r2SCAN ΔSCF run on 4H-SiC, Cl-P pair (Cl_{C}–P_{Si}), 4H polytype, charge +2, on the C site with 4 Si at 1.89 Å and the Si site with 4 C at 1.89 to 1.90 Å, atom: P with 3 C at 1.80 to 1.81 Å and 2 Si at 2.42 to 2.44 Å, part of the defect (remark: such values missed their lab check, which had only other elements) finished: P 2p core-level binding energy shift relative to substitutional P on the Si site in charge state +1 = -1.61 eV, initial-state term of ΔE_B(P 2p) (reference: P on the Si site, defect charge +1) = -1.34 eV, final-state contribution to the P 2p core-level shift relative to P on the Si site in charge state +1 = -0.27 eV
HSE06 ΔSCF on r2SCAN geometries run on zincblende InP, Se-H pair (Se_{P}–H_{i}), charge 0, atom: P with 4 In at 2.53 to 2.57 Å, 3.1 Å from the defect (remark: such values missed their lab check, which had only other elements; one k-point can split like atoms by about 0.3 eV) finished: P 2p core-level binding energy shift from the defect-free crystal = -0.15 eV
PBEsol ΔSCF on r2SCAN geometries run on zircon-type ZrSiO4, N-P pair (N_{O}–P_{Si}), charge 0, atom: P with 1 N at 1.56 Å and 3 O at 1.57 Å, part of the defect (remark: such values missed their lab check, which had only other elements) finished: P 2p core-level binding energy shift relative to substitutional P on the Si site in charge state +1 = -1.29 eV